Calculations on ZnGeF$_{6}$ in P-31c, No. 163 with DFT-PBEsol yield a formation energy of -2.40 eV per atom.